Computed values

Ba₂Zn₂Ga₃ (space group #12) was studied in r2SCAN meta-GGA, where its Ba 5d partial density of states at the Fermi level per eV per Ba atom equals 0.84, its Zn 3d partial density of states at the Fermi level per eV per Zn atom equals 0.011, its Ga 4s partial density of states at the Fermi level per eV per Ga atom equals 0.029 and its Ga 4p partial density of states at the Fermi level per eV per Ga atom equals 0.48.
Within r2SCAN+rVV10, La₄BiAsTe₂ (space group #10) is found to have a Te 5s partial density of states at the Fermi level per eV per Te atom of 0.003 and a Te 5p partial density of states at the Fermi level per eV per Te atom of 0.069.
CaNbPd₆ (space group #123) was studied in r2SCAN meta-GGA, where its Ca 3d partial density of states at the Fermi level per eV per Ca atom equals 0.11, its Nb 4d partial density of states at the Fermi level per eV per Nb atom equals 0.55 and its Pd 4d partial density of states at the Fermi level per eV per Pd atom equals 0.065.
PuCu2Si2 (space group I4/mmm) was studied in r2SCAN meta-GGA, where its Pu 6d partial density of states at the Fermi level per eV per Pu atom equals 0.21, its Pu 5f partial density of states at the Fermi level per eV per Pu atom equals 0.96, its Cu 3d partial density of states at the Fermi level per eV per Cu atom equals 0.060 and its Si 3p partial density of states at the Fermi level per eV per Si atom equals 0.14.
Within r2SCAN meta-GGA, BaNiHfS₃ (space group #63) is found to have a Ba 5d partial density of states at the Fermi level per eV per Ba atom of 0.044, a Ni 3d partial density of states at the Fermi level per eV per Ni atom of 0.24, a Hf 5d partial density of states at the Fermi level per eV per Hf atom of 0.12 and a S 3p partial density of states at the Fermi level per eV per S atom of 0.035.
Nb₃PdCu (space group #107) was studied in r2SCAN meta-GGA, where its Nb 4d partial density of states at the Fermi level per eV per Nb atom equals 0.75, its Pd 4d partial density of states at the Fermi level per eV per Pd atom equals 0.23 and its Cu 3d partial density of states at the Fermi level per eV per Cu atom equals 0.12.
Within r2SCAN meta-GGA, AgBi₂IrO₈ (space group #65) is found to have an Ag 4d partial density of states at the Fermi level per eV per Ag atom of 0.20, a Bi 6s partial density of states at the Fermi level per eV per Bi atom of 0.091, a Bi 6p partial density of states at the Fermi level per eV per Bi atom of 0.017, an Ir 5d partial density of states at the Fermi level per eV per Ir atom of 0.23 and an O 2p partial density of states at the Fermi level per eV per O atom of 0.11.
Within r2SCAN meta-GGA, LaZn3Ga4 (space group P4/mmm) is found to have a La 5d partial density of states at the Fermi level per eV per La atom of 0.26, a La 4f partial density of states at the Fermi level per eV per La atom of 0.080, a Zn 3d partial density of states at the Fermi level per eV per Zn atom of 0.008, a Ga 4s partial density of states at the Fermi level per eV per Ga atom of 0.040 and a Ga 4p partial density of states at the Fermi level per eV per Ga atom of 0.17.